DFT results

Within DFT-HSE06, CaMgRh2N2 in P4/mmm (remark: doubtful: the cell and its end members may not have kept one structure) is found to have an enthalpy of mixing ΔH_mix from the P4/mmm end members CaRhN and MgRhN of 94.99 meV atom⁻¹.